Within HISS, O at an interstitial site in amorphous Ga-Zn oxide (Ga:Zn = 1:1 at. ratio) (at a site where it rests at charge 0 as a peroxide ion, with O bonded to Ga at 1.98 Å, Zn at 2.15 Å, and O bonded to Ga at 1.92 Å, Zn at 1.98 Å, Zn at 2.15 Å) (remark: a learned potential made the glass; not checked against measurements, and a related check on crystals missed; a single hole may be bound too weakly; one site in one model) is found to have an effective U parameter (correlation energy) of -1.32 eV. P on O's site in InGaZnO4 (P2/m) (Ga and Zn ordered in rows, charge +2, spin 1/2, on the O site with 2 Ga and 2 Zn at a mean 2.03 Å, about C1 symmetry, nucleus: O with 1 P at 1.61 Å and 1 In at 2.20 Å, 1.61 Å from the atom with the most spin) was studied in r2SCAN on HSE06 geometries (remark: this charge is never the stable one), where its Voronoi atomic spin population ρ equals 0.105 electrons. The band of the symmetric Si-C stretch of CH3 bonded to Si (mixed with the wag of NH2 bonded to Al; one mode per cell) at the reacting site after the step N-H* + SiMe3(NMe2) → N-SiMe3* + HNMe2 on saturated AlN(10-10) with one Al–NH₂ bond per topmost Al and one N–H bond per topmost N (0.9 nm² surface cell) was studied in rev-vdW-DF2 (remark: the product may have lower forms; less sure, as it couples to atoms that were held), where its harmonic vibrational wavenumber ν̃ equals 625 cm⁻¹. (111) cleavage through a layer of substitutional N on Si sites in Si (Fd-3m) (1 N per 4 primitive in-plane unit cells (planar density 1.95 × 10¹⁴ cm⁻²), electrically neutral cell, fracture plane between layers initially 2.36 Å apart) was studied in r2SCAN, where its maximum local magnetic moment at large rigid separation equals 0.26 Bohr magnetons. The reaction Ru(EtCp)(NC4H4) → Ru(EtCp)* + NC4H4* (Ru(EtCp)(NC4H4) = (ethylcyclopentadienyl)(pyrrolyl)ruthenium) at a full inhibitor layer of (dimethylamino)trimethylsilane (bound by SiMe3(NMe2) → SiC5H14N* + ½ H2; 1.9 per nm²), less one molecule per cell, on bare Ru(0001) (1.57 nm² cell, gas at 10 Pa) was studied in transition-state theory on rev-vdW-DF2//r2SCAN+rVV10 (remark: not checked against measurements; from a constrained structure, not a true saddle; the product can fall back, so it assumes a further step that takes 1 s; with estimated vibrations), where its log10 of the net rate per site in s⁻¹ at 150 °C, ignoring competing reactions equals -0.5, its log10 of the net rate per site in s⁻¹ at 250 °C, ignoring competing reactions equals -0.3 and its log10 of the net rate per site in s⁻¹ at 350 °C, ignoring competing reactions equals -0.1. Within r2SCAN, the Ru_Hf defect in o-HfO₂ (Pca2₁) (remark: the spin is unsure) is found to have a number of unpaired electrons in the +4 charge state of 0.0, a number of unpaired electrons in the +3 charge state of 1, a number of unpaired electrons in the +2 charge state of 2, a number of unpaired electrons in the +1 charge state of 3, a number of unpaired electrons in the 0 charge state of 2 and a number of unpaired electrons in the -1 charge state of 1. The B_Si defect in α-quartz SiO₂ (charge +1, spin 1, about C2 symmetry, nucleus: O with 2 Si at 1.60 to 1.62 Å, 3.49 Å from the atom with the most spin, mean of 2 alike) was studied in PBEsol on HSE06 geometries (remark: a lower, rearranged state exists; HSE06, which gave the structure, may spread the hole too far), where its isotropic part of the ¹⁷O hyperfine tensor equals -2.45 MHz, its electron–nuclear dipolar coupling constant T for ¹⁷O (A∥ = A_iso + 2T) equals -3.38 MHz, its nuclear quadrupole coupling constant of ¹⁷O equals -4.94 MHz and its Voronoi atomic spin population ρ equals 0.041 electrons. the gas-phase dissociative ionization e⁻ + RuF(CO)2 → RuF(CO)⁺ + CO + 2 e⁻ was studied in PBE0-D3(BJ)//ωB97X-D3(BJ) (remark: not checked against measurements; a ground state's spin is unsure), where its thermochemical threshold at 0 K equals 11.15 eV. Within transition-state theory on r2SCAN-D4//PBE0-D3(BJ), the gas-phase reaction GeH3(OiPr) → GeH2 + iPrOH (remark: not checked against measurements) is found to have a decadic logarithm of k∞ in s⁻¹ at a temperature of 200 °C of -10.4, a decadic logarithm of k∞ in s⁻¹ at a temperature of 300 °C of -6.3 and a decadic logarithm of k∞ in s⁻¹ at a temperature of 400 °C of -3.3. Within HSE06 + Boltzmann transport with a constant mean free path, BaSn₅ (P6/mmm) (r2SCAN-optimized geometry) (remark: not checked against measurements) is found to have a Δρ_⊥/ρ_0 (orbital, averaged over three axes, Bλ = 100 T·nm) of 4.8 %, a Δρ_⊥/ρ_0 (orbital, averaged over three axes, Bλ = 1000 T·nm) of 94 %, a longitudinal Lorentz-force magnetoresistance Δρ/ρ_0 (three-axis mean, B × mean free path = 100 T nm) of 2.2 % and a longitudinal Lorentz-force magnetoresistance Δρ/ρ_0 (three-axis mean, B × mean free path = 1000 T nm) of 23 %. Within r2SCAN, GaAs (F-43m) (shear plane (111), shear direction [11-2], constant isotropic confining pressure 8 GPa, all other stresses relaxed, stress and strain zeroed after pressurization) is found to have a minimum phonon frequency over q-points commensurate with a small supercell at a shear strain of 24.5% (excluding acoustic modes at Γ, imaginary given as negative) of 1.74 THz. CH3C(CH3)NH adsorbed on Mo(111) was studied in rev-vdW-DF2 (remark: this method missed its lab check), where its adsorption energy, with more negative values meaning stronger binding equals -2.09 eV and its formation energy relative to CH₄(g), NH₃(g) and H₂(g) equals 1.04 eV. As on N's site in wurtzite GaN (P63mc) (charge 0, atom: Ga with 3 N at 1.94 Å and 1 As at 2.25 Å, 2.3 Å from the defect) was studied in r2SCAN ΔSCF (remark: such values missed their lab check, which had only other elements), where its Ga 2p XPS chemical shift relative to the defect-free host equals -0.14 eV, its Ga 2p initial-state CLS vs. defect-free bulk equals 0.11 eV and its core-hole screening component of the gallium 2p XPS chemical shift vs. the defect-free crystal equals -0.25 eV. Within PBEsol ΔSCF on r2SCAN+rVV10 geometries, a surface Al atom (bonded to 6 Ni and 3 Al, and to O of the adsorbate; 0.2 Å above the adsorbate-free surface's top heavy atom; one of 2 alike) beside intact adsorbed CO2 on clean (110)-oriented NiAl surface (surface coverage 1.08 nm⁻²) (remark: its lab check passed, but had no case like this; at best metastable, as a reacted form is lower) is found to have a XPS chemical shift of Al 2p3/2 from the substrate component of 0.56 eV. Within r2SCAN, the Au_Ga defect in α-Ga₂O₃ is found to have a Bader charge of the Au atom in charge state +2 of 1.71 e, a Bader charge of the Au atom in charge state +1 of 1.47 e, a Bader charge of the Au atom in charge state 0 of 1.22 e, a Bader charge of the Au atom in charge state -1 of 0.89 e and a Bader charge of the Au atom in charge state -2 of 0.44 e. the CH₃NC(CH₃)NCH₂O/Cu(111) adsorption system was studied in optB88-vdW//rev-vdW-DF2 (remark: the same calculation in rev-vdW-DF2 missed its lab check), where its formation energy w.r.t. CH₄(g) + NH₃(g) + H₂O(g) + H₂(g) equals 4.33 eV. Within harmonic transition-state theory on RPBE//rev-vdW-DF2, Si₃H₈* ⟶ SiH₃SiH₂SiH₂* + H* at the Si-terminated (011) facet of IrSi (lattice constants b < a < c) (remark: an adsorbate has partly split; it probably has a faster way to split; no saddle was found on the path) is found to have a base-10 logarithm of the per-site reverse rate constant in s⁻¹ at 300 °C and unit coverages of -0.7. Within transition-state theory on optB88-vdW//r2SCAN+rVV10, the reaction N-H* + Hf(NMe2)4 → N-Hf(NMe2)3* + HNMe2 (Hf(NMe2)4 = tetrakis(dimethylamido)hafnium) at a full inhibitor layer of bis(dimethylamino)dimethylsilane (bound by SiMe2(NMe2)2 + H* → SiC4H12N* + C2H7N; 2.0 per nm²) on OH- and NH-terminated β-Si₃N₄(0001) (6.0 OH/nm², 6.0 NH/nm²) (1.50 nm² periodic slab, gas held at 10 Pa) (remark: not checked against measurements; a surface atom is drawn up, over an unknown barrier; from a constrained structure, not a true saddle; other bonds change too; the slab has a lower form; with estimated vibrations) is found to have a decadic logarithm of the rate coefficient in s⁻¹ for reaction out of the adsorbed state at 250 °C of -35.9. a two-atom system of uncharged Co and Pd in free space (energetically most favorable electronic state identified) was studied in scalar-relativistic r2SCAN, where its energy difference ΔE between the second-lowest and lowest electronic configurations found at a separation of 1.6 Å equals 0.26 eV, its energy difference ΔE between the second-lowest and lowest electronic configurations found at a separation of 1.8 Å equals 0.03 eV and its energy difference ΔE between the second-lowest and lowest electronic configurations found at a separation of 2 Å equals 0.06 eV. Within LDA, In-doped polar orthorhombic HfO₂ (Pca2₁) with In on 6.25% of cation sites and charge-compensating vacancies on 1.56% of O sites ((001)-oriented film, ε = 0% (biaxial), one Hf₃₀In₂O₆₃ special quasirandom structure, monodomain, x1 along the long cell axis, x3 along P referenced to fluorite) (remark: not checked against measurements) is found to have a piezoelectric stress coefficient e33 of -1.26 C/m2, a piezoelectric stress coefficient e31 of -1.12 C/m2, a piezoelectric stress coefficient e32 of -1.17 C/m2, a piezoelectric stress coefficient e15 of -0.07 C/m2 and a piezoelectric stress coefficient e24 of 0.67 C/m2. A freestanding 0.67 nm thick membrane with (110) surface orientation, made of Rh (Fm-3m) (5 layers of atoms, upper face decorated with ordered hydrogen adatoms at an areal density of 9.8 nm⁻²) was studied in RPBE on rescaled r2SCAN geometries (remark: functionals differ widely on its moments), where its maximum atomic magnetic moment equals 0.00 Bohr magnetons. La substituting for Hf paired with an O vacancy at the 180° domain wall on (010) in polar orthorhombic (Pca2₁) HfO₂ (tetragonal distortion in antiphase across a Pbca-like boundary, polar layers not offset, net charge +1, pair at nonpolar parent coordinates (0, 0, 0) and (0.25, -0.25, 0.25), O site of coordination number 3, 53 Å² of boundary per pair) was studied in LDA on r2SCAN+rVV10 geometries (remark: not checked against measurements; the defect's form is only metastable; uncorrected for its images' field, which can attract the wall), where its unsigned energy difference of the defect between the two domains equals 0.301 eV. the gas-phase bond fission of ZrHCl₃ yielding ZrHCl₂ + Cl was studied in CCSD(T)//ωB97X-D3(BJ) (remark: not checked against measurements), where its D_0 equals 5.10 eV. a shorted capacitor of wurtzite GaN (0001) between Pt(111) electrodes (8 cation planes thick, fcc Pt strained to fit the film, abrupt single-domain model) was studied in PBEsol in Quantum ESPRESSO on r2SCAN+rVV10 geometries (remark: not checked against measurements), where its out-of-plane electric field E_z inside the film (negative if antiparallel to P) equals 0.4 MV/cm.